Calculated properties

Sc4Ga3Ge (space group Pmm2) | MACE-MPA-0 (machine-learned potential) | V/N: 19.9 Å³ per atom
hexagonal Ge3 V5 (space group P6<sub>3</sub>/mcm, hexagonal), +2% axial strain in the [1-100] direction | r2SCAN (remark: doubtful) | net magnetic moment μ: 0.29 Bohr magnetons per atom
C6H6IP (space group P21/m) | HSE06+D3 | V/N: 14.1 Å³ per atom
TiO2-II (space group Pbcn) | HSE06 | calculated smallest direct gap: 4.198 eV [lab value: TiO2 (anatase, I41/amd): smallest direct gap = 3.5 eV]
rhombohedral Ag2 Mn2 Ni1 O6 (space group R3, rhombohedral) | HSE06 | calculated electronic band gap: 2.93 eV
orthorhombic Al4 Bi3 N1 (space group Amm2, orthorhombic), under 4 GPa | r2SCAN | DOS near E<sub>F</sub> (about ±0.2 eV): 0.389 states/eV per atom
tetragonal Cd1 Te2 Zn1 (space group P-4m2, tetragonal), +3% strain along the [110] axis, no transverse cell relaxation | GLLB-SC | harmonic average of the effective mass of holes over crystal directions: 0.200 m₀
Au5Zn4Pb (space group P4/mmm) | vdW-DF3-opt2 (remark: doubtful: it includes the strain energy of another functional's geometry) | enthalpy of formation: -0.15 eV atom⁻¹
monoclinic Ir5 Ta1 (space group C2/m, monoclinic) | PBEsol | DOS near E<sub>F</sub> (about ±0.2 eV): 0.862 states/eV per atom | Voigt–Reuss–Hill shear modulus: 208.7 GPa | E<sub>Hill</sub>: 524.2 GPa | Poisson's ratio (Voigt–Reuss–Hill average): 0.256 | polycrystalline longitudinal sound velocity: 5.405 km s⁻¹ | transverse acoustic velocity v<sub>T</sub> in polycrystalline form: 3.095 km s⁻¹
monoclinic Hf4 O4 Ti3 Zr1 (space group Cm, monoclinic), (010) in-plane biaxial strain of -0.8% | PBEsol | calculated electronic band gap: 0.00 eV
La4In3 (space group R-3) | r2SCAN | lowest Γ-point phonon frequency excluding acoustic modes (imaginary reported as negative): -67.14 cm⁻¹
monoclinic As2 Be1 (space group C2/c, monoclinic), (001) in-plane biaxial strain of -0.8% | r2SCAN | V/N: 18.8 Å³ per atom
Na2NiCl5 (space group I4mm) | PBEsol (remark: doubtful: it relaxed to a cell whose proportions differ from the given one's by over 8%; without LO-TO splitting) | ω<sub>max</sub>(Γ): 373 cm⁻¹
cubic Ag1 Mg1 Pd2 (space group Fm-3m, cubic) | MS1 | V/N: 15.7 Å³ per atom
Ag4TeF2 (space group I4/mmm) | rev-vdW-DF2 | V/N: 23.6 Å³ per atom
Ir7Pd2 (space group P-31m) | PBEsol | DOS near E<sub>F</sub> (about ±0.2 eV): 1.170 states/eV per atom